* Pt4ScCa (F-43m), neutral Sc(Ca), 24 atoms/cell: DFT (PBEsol) DOS within ~0.4 eV of E_F 0.673 states/eV per atom
* NbWMo2S8 (P1), neutral S vacancy (site 1 of 8), 24-atom cell: GFN1-xTB (tight binding) DOS within ~0.4 eV of E_F 0.367 states/eV per atom